Calculations on the yttrium–chlorine complex (Y_Zr–Cl_O) in monoclinic zirconia (P2_1/c, no. 14) (charge -1, spin 1/2, on the O site with 3 Zr at a mean 2.09 Å, about C1 symmetry, nucleus: Zr with 7 O at 2.06 to 2.29 Å, 3.11 Å from the atom with the most spin) with r²SCAN on HSE06 geometries (remark: not checked against measurements; the sign means little, as η is near 1) yield a CQ(⁹¹Zr) of 8.62 MHz.